Calculated properties

Cs2ThBrCl5 (I4mm, No. 107) | DFT-HSE06 | calculated min. direct gap: 5.89 eV | calculated Eg^SOC: 5.70 eV | calculated lowest direct bandgap including spin-orbit interaction: 5.70 eV
barium terbium cobalt oxide (Ba2Tb2Co4O11) (P2, No. 3) | r2SCAN+U | net magnetic moment excluding 4f moments: 1.19 μB per formula unit | magnetic polarization J with 4f moments omitted: 0.061 T | spin polarization P at EF (%, excl. 4f moments): -6